First-principles data

When a neutral Te-on-Se antisite (3-fold site) in a sheet of Bi4Te3Se3 (20-atom cell) is calculated with PBE+D3(BJ) (remark: doubtful), the ionisation energy is 5.63 eV. We ran r2SCAN on the (11-20) surface of RbSbF6 in R-3 (15.5 Å film) and found that its ionisation energy is 10.18 eV. When a 2D sheet of Ga$_{4}$S$_{2}$SeTe is calculated with SCAN (remark: doubtful), the ionisation energy is 5.83 eV. We ran LDA on the (11-20) surface of Mg3ZnO4 in R-3m (4.5 Å film) and found that its ionisation energy is 4.52 eV. We ran PBEsol on a 2D sheet of I$_{2}$Te$_{2}$Th in #12 (2 ML) and found that its ionisation energy is 5.43 eV. We ran PBE0@PBE on the (100) ordered GaSe$_{0.5}$S$_{0.5}$ surface in #31 (9.3 Å slab) and found that its ionisation energy is 6.00 eV. When a sheet of Hf2SnS6 in C2/m (2 layers) is calculated with rSCAN, the ionisation energy is 6.95 eV. We ran HSE06+D3(BJ) on the (11-20) Al$_{3}$AsPSb surface in #156 (8.2 Å slab) and found that its ionisation energy is 5.57 eV. When the (100) tetragonal hafnia surface (8.9 Å slab) is calculated with PBE, the ionisation energy is 4.99 eV. We ran RPBE on the (10-10) wurtzite indium nitride surface in #186 (12.4 Å slab) and found that its ionisation energy is 4.90 eV. When the (100) surface of BaSrTiSnO6 in I-4 (5.7 Å film) is calculated with PBEsol, the ionisation energy is 5.10 eV. We ran RPBE on a sheet of GeSe and found that its ionisation energy is 4.39 eV. When the (11-20) wurtzite aluminum arsenide surface in #186 (10.0 Å slab) is calculated with PBEsol, the ionisation energy is 5.47 eV. In experiments on AlAs (F-43m), the ionisation energy is 6 eV. When a 2D sheet of cadmium chloride in #166 (3 ML) is calculated with HSE06@PBE, the ionisation energy is 8.91 eV. When a 2D sheet of BiSbSeTe$_{2}$ in #6 (2 ML) is calculated with PBE+D3(BJ) (remark: doubtful), the ionisation energy is 4.80 eV. When a 2D sheet of GaInSeTe in #156 (2 ML) is calculated with PBEsol+D3(BJ) (remark: doubtful), the ionisation energy is 4.72 eV.